{"formula": "PtNi4", "sg": "C2/m", "xc": "PBEsol", "net magnetic moment μ [μ_B/atom]": 0.58}
{"formula": "(101̄0) FeMnTe₂ surface", "sg": "P3̄m1", "case": "slab thickness = 7.0 Å", "xc": "LDA", "net magnetic moment μ [μ_B/atom]": 1.12}
{"formula": "(112̄0) Mn₂CaPAs surface", "sg": "P3m1", "case": "slab thickness = 7.5 Å", "xc": "LDA", "net magnetic moment μ [μ_B/atom]": 0.81}
{"formula": "NiMnCoFe", "sg": "P4mm", "xc": "PBE", "net magnetic moment μ [μ_B/atom]": 2.17, "measured": "NiMnCoFe (fcc, Fm-3m): saturation moment per atom 0.19 μB (as-cast, not at 0 K)"}
{"formula": "CuRh₂", "sg": "I4/mcm", "xc": "PBE", "net magnetic moment μ [μ_B/atom]": 0.59}
{"formula": "(100) NiLa₂S₄ surface", "sg": "I4/mmm", "case": "slab thickness = 4.7 Å", "xc": "PW91", "net magnetic moment μ [μ_B/atom]": 0.14}
{"formula": "GdZnSi", "sg": "P-6m2", "case": "(11-20) surface, 8.2 Å film", "xc": "PBEsol", "net magnetic moment μ [μ_B/atom]": 2.44}
{"formula": "BaSrNiWO6", "sg": "F-43m", "xc": "PBE", "net magnetic moment μ [μ_B/atom]": 0.20}
{"formula": "Sn₂CoMnO₆", "sg": "R3", "xc": "PBEsol", "remark": "not the ground state", "net magnetic moment μ [μ_B/atom]": 0.78}
{"formula": "calcite-type TiBO3", "sg": "R-3c", "xc": "PBE", "net magnetic moment μ [μ_B/atom]": 0.20}
{"formula": "(100) RuHfSr₂O₆ surface", "sg": "I4/m", "case": "slab thickness = 5.6 Å", "xc": "PBEsol", "net magnetic moment μ [μ_B/atom]": 0.20}
{"formula": "(112̄0) CoW surface", "sg": "P6̄m2", "case": "slab thickness = 8.1 Å", "xc": "RPBE", "net magnetic moment μ [μ_B/atom]": 0.34}